When an O atom (bonded to 2 In and 2 Zn; 3.29 Å from the defect) at an O vacancy (charge 0; the missing O was bonded to 2 In and 2 Zn; nearest metals In at 1.7 Å, Zn at 2.1 Å, Zn at 2.4 Å, In at 2.6 Å and Zn at 3.2 Å) in amorphous In-Zn-O with In:Zn = 1:2 is calculated with LAK on r²SCAN geometries (remark: such values missed their lab check; a learned potential made the glass; it may ionize in a larger cell), the ¹⁷O C_Q is 1.94 MHz.

We ran r²SCAN+rVV10 on the reaction In-O + NH3 → In-NH2 + H-O of one molecule with one In-O bond in amorphous InGaZnO4 (at one 2.27 Å bond picked for a low product, with the attacked In bonded to 5 O, and the leaving O to 1 Ga, 2 Zn and 1 In at angles of 90°, 95° and 118° to the bond) (remark: this method missed its lab check on reaction energies; a learned potential made the glass; other bonds change too; the search is unsure in glasses with a metal; the attacked bond doesn't fully break; includes a lasting rearrangement of the glass) and found that its overall reaction energy from the free gas molecule and guest-free glass to the product (negative if downhill) is -0.20 eV.

We ran r²SCAN+rVV10 on the reaction Sn(N2H4)2* + 4 F* → Sn vacancy + SnF4(N2H4)2(g) at a top Sn atom (originally bonded to 6 F) on (001) facet of SnF₄ (1.65 nm² surface cell) (remark: not checked against measurements) and found that its E_des of the etch product is 4.77 eV.

We ran optB88-vdW//rev-vdW-DF2 on the reaction Zr(cyclo[C(CH2)CHCHCHCH])(MeCp)* → Zr(MeCp)* + cyclo[C(CH2)CHCHCHCH]* on Si-terminated ZrSi2(021) (axes c < a < b) (remark: the same calculation in rev-vdW-DF2 missed its lab check; a lower path, on which other bonds change too, may exist; only an estimate, as no saddle converged) and found that its activation energy (Ea) relative to the adsorbed reactant state is 1.54 eV.